DFT results

DFT (LDA) run on Sn3NO4F3 in R3 (remark: doubtful: it includes the strain energy of another functional's geometry) finished: E_form = -1.58 eV atom⁻¹
SCAN run on Ni5In2Pb intermetallic in I4/mmm (remark: doubtful: it includes the strain energy of another functional's geometry) finished: E_form = 0.14 eV atom⁻¹
DFT-r2SCAN run on PdCu intermetallic in Pmmn finished: mean Fermi speed = 4.580 10⁵ m/s, polycrystalline shear modulus in the Voigt-Reuss-Hill approximation = 50.05 GPa, Young's modulus (Voigt–Reuss–Hill average) = 136.9 GPa, Poisson's ratio (Voigt–Reuss–Hill average) = 0.368, v_L (polycrystal) = 4.752 km s⁻¹, transverse sound velocity v_t of the polycrystalline aggregate = 2.174 km s⁻¹
DFT-r2SCAN run on CaNb2O5 in Pmmn finished: density = 4.622 g cm⁻³, mean nearest-neighbor separation = 1.958 Å, unit-cell parameter a = 3.669 Å, lattice parameter b = 12.22 Å, lattice parameter c = 4.902 Å, average first-shell bond length around the Nb site = 1.799 Å